DFT results

zincite (zinc(II) oxide), Ir substitutional on Zn (IrZn), charge +2, spin 1/2, about Cs symmetry by HSE06 (remark: sensitive to the k-mesh) -> total iridium spin population 0.64 electrons, total oxygen spin population 0.33 electrons, total zinc spin population 0.03 electrons